Calculated properties

Compound	Symmetry	Case	Method	Remark	Result
2H-WS2	P63/mmc	Cl on S's site next to interstitial H, 2H polytype, at the measured lattice, charge -1, Cs symmetry, local vibrational mode: the 2nd highest of 5	DFT (r2SCAN)	-	harmonic frequency shift on replacing the defect's hydrogen with deuterium -388.8 cm-1; H/D wavenumber ratio in the harmonic approximation on deuteration of the defect 1.407
4H-SiC	P63mc, No. 186	pair made of a carbon-on-silicon antisite and vanadium at the silicon position, 4H polytype, charge 0, C1 symmetry, local vibrational mode: the 4th highest of 6, mostly of atoms other than the defect's C, in a phonon gap	DFT (r2SCAN)	its lab check passed, but had no case like this	change in harmonic wavenumber when the defect's carbon-12 atom is replaced by carbon-13 -1.6 cm-1